First-principles data

BiCaBa2O6 in R-3, Cd atom occupying a Ca lattice site, 1 out of 4
functional: DFT-PBEsol
energy of substitution: 4.16 eV

Pt2Sn2HfS10 in P3m1, Al atom occupying a Sn lattice site (site 1 of 2), 1 out of 6
functional: r2SCAN+rVV10+SOC
energy of substitution: -0.87 eV

PtAg3 in Pm-3m, Au substituting for Ag, 1 in 24
functional: DFT-PBEsol
energy of substitution: -0.11 eV

D019 Ti3In in P63/mmc, Ta substituting for Ti, 1 in 18
functional: DFT-PBEsol
energy of substitution: 0.29 eV